[MS-PBEl] tetragonal TaW₅Mo₂ (space group I4/mmm), neutral V_Mo defect, 32-atom cell: density of electronic states g(E) within roughly 0.4 eV on either side of the Fermi level = 0.498 states/eV per atom
[v2-sregTM] Zr2AgIn (space group P4/mmm): density of electronic states g(E) within roughly 0.4 eV on either side of the Fermi level = 0.816 states/eV per atom
[r²SCAN+rVV10] GaB3N2P2 (space group Cm), neutral Ga-on-P antisite (next to 3 B), 32-atom cell: density of electronic states g(E) within roughly 0.4 eV on either side of the Fermi level = 0.055 states/eV per atom
[DFT-PBEsol] tetragonal TaMoN (space group P4/nmm): density of electronic states g(E) within roughly 0.4 eV on either side of the Fermi level = 0.246 states/eV per atom
[DFT (r2SCAN)] orthorhombic CaNi₅Al₇ (space group Imm2), neutral Ca_Al defect (next to 6 Al and 4 Ni), 26-atom cell: density of electronic states g(E) within roughly 0.4 eV on either side of the Fermi level = 0.483 states/eV per atom
[hybrid DFT (HSE06)] Mg3WPt12 (space group P4/mmm): density of electronic states g(E) within roughly 0.4 eV on either side of the Fermi level = 0.526 states/eV per atom
[hybrid DFT (HSE06)] orthorhombic CaZnIn (space group Pnma): density of electronic states g(E) within roughly 0.4 eV on either side of the Fermi level = 0.338 states/eV per atom
[hybrid DFT (HSE06)] tetragonal SrPt₃Ga₄ (space group P4/mmm): density of electronic states g(E) within roughly 0.4 eV on either side of the Fermi level = 0.346 states/eV per atom, G_H = 23.61 GPa, VRH Young's modulus = 65.82 GPa, single-crystal elastic constant C11 = 146.0 GPa, single-crystal elastic constant C12 = 68.93 GPa, single-crystal elastic constant C13 = 91.59 GPa
[HISS] Y4Co2Pd (space group C2/m): density of electronic states g(E) within roughly 0.4 eV on either side of the Fermi level = 0.411 states/eV per atom
[AM05] trigonal Ba₃ScPb₂O₉ (space group P3̄m1), neutral V_Pb defect, 30-atom cell (remark: doubtful: the cell, or its vacuum, may be too small for this result): density of electronic states g(E) within roughly 0.4 eV on either side of the Fermi level = 0.581 states/eV per atom
[DFT (r2SCAN)] HfZrCS (space group R3m), neutral Zr vacancy, 28-atom cell: density of electronic states g(E) within roughly 0.4 eV on either side of the Fermi level = 0.252 states/eV per atom
[DFT-PBEsol] tetragonal YbBi₂O₄I (space group P4/mmm), neutral I_Yb defect, 32-atom cell: density of electronic states g(E) within roughly 0.4 eV on either side of the Fermi level = 1.752 states/eV per atom
[DFT (r2SCAN)] Cu2GeS3 (space group Imm2): density of electronic states g(E) within roughly 0.4 eV on either side of the Fermi level = 0.108 states/eV per atom
[HSE12s] orthorhombic Lu₃Ru₂Ge₃ (space group Cmcm): density of electronic states g(E) within roughly 0.4 eV on either side of the Fermi level = 0.311 states/eV per atom
[DFT (r2SCAN)] hexagonal Zr₅Al₃N (space group P6₃/mcm), P_N defect, 1 in 4: density of electronic states g(E) within roughly 0.4 eV on either side of the Fermi level = 0.681 states/eV per atom
[DFT-PBEsol] Nb11W (space group Immm), neutral Nb vacancy (site 3 of 5), 36-atom cell: density of electronic states g(E) within roughly 0.4 eV on either side of the Fermi level = 1.280 states/eV per atom
[DFT-PBEsol] tetragonal Mg₄La₅Al (space group P4/mmm): density of electronic states g(E) within roughly 0.4 eV on either side of the Fermi level = 0.955 states/eV per atom
[DFT (LDA)] CuAl2-type iron digermanide, Li_Ge defect, 1 in 16: density of electronic states g(E) within roughly 0.4 eV on either side of the Fermi level = 0.599 states/eV per atom, DOS spin polarization near E_F = -26.88 %, net spin magnetisation per cell = 9.176 Bohr magnetons, largest atomic spin magnetic moment = 1.310 Bohr magnetons
[hybrid DFT (HSE06)] Mg9LaY2 (space group C2/m): density of electronic states g(E) within roughly 0.4 eV on either side of the Fermi level = 0.693 states/eV per atom
[r²SCAN+rVV10] Co5Se8 (space group I-4m2), neutral Se interstitial, 26-atom cell: density of electronic states g(E) within roughly 0.4 eV on either side of the Fermi level = 0.496 states/eV per atom
[DFT (LDA)] tetragonal MnAl (manganese aluminum) (space group P4/mmm), Ni_Mn defect, 25% Ni: density of electronic states g(E) within roughly 0.4 eV on either side of the Fermi level = 0.810 states/eV per atom, DOS spin polarization near E_F = -58.55 %, net spin magnetisation per cell = 4.471 Bohr magnetons, largest atomic spin magnetic moment = 1.476 Bohr magnetons
[r²SCAN+SOC] orthorhombic Mg₅La₆Ag (space group Cmmm): density of electronic states g(E) within roughly 0.4 eV on either side of the Fermi level = 0.985 states/eV per atom
[r²SCAN+D3(BJ)] monoclinic TaSn₂S₃TeSe₂ (space group Cm) (remark: doubtful: the average over energy may be far from the value at the Fermi level itself, and can even change the other way): density of electronic states g(E) within roughly 0.4 eV on either side of the Fermi level = 0.360 states/eV per atom
[BEEF-vdW] hexagonal Zr₅ZnSn₃ (space group P6₃/mcm): density of electronic states g(E) within roughly 0.4 eV on either side of the Fermi level = 0.742 states/eV per atom